DFT results

PET-MAD-S 1.6 (machine-learned potential) run on MoP (P3m1), F substituting for P, 1 in 18 finished: energy of substitution = 0.7 eV
TM run on Ba3Au2Ge4(110) (C2/m, No. 12), 8.3 Å thick layer finished: density of states within about 0.2 eV of the Fermi energy = 0.632 states/eV per atom
DFT (LDA) run on ordered Sn0.25Ge0.75 (R3m, No. 160), point defect Vac_Sn⁰ (site 2 of 2), 32 atoms/cell finished: density of states within about 0.4 eV of the Fermi energy = 0.233 states/eV per atom
EAM (force field) run on PtAu3(11-20) (R-3m, No. 166), 8.5 Å thick layer finished: γ_surf = 0.7 J/m2